DFT (PBEsol) run on La₂PtGa intermetallic (#11), (010) surface plane, 13.0 Å thick film finished: surface energy per unit area = 1.0 J m⁻²
TM run on Ir₂ZnGa intermetallic (#123) (remark: doubtful: it includes the strain energy of another functional's geometry) finished: formation enthalpy = -0.4 eV atom⁻¹
HSE06 hybrid DFT run on Nb₂Au₃ intermetallic (#139) finished: calculated band-gap energy = 0.0 eV
HSE12s run on YIrInGa4 (P4/mmm), neutral Ir vacancy, 28-atom cell finished: mean density of states in a window of roughly ±0.4 eV centred on EF = 0.284 states/eV per atom